Computed values

PBEsol run on O at the (11-24)[1-100] symmetric tilt boundary in hexagonal close-packed Ru, 1.55 solute atoms per nm² (remark: the same calculation in r2SCAN missed its lab check) finished: segregation energy at the most favorable segregation site, referenced to the lowest-energy bulk Ru site (negative means segregation is favorable) = -2.09 eV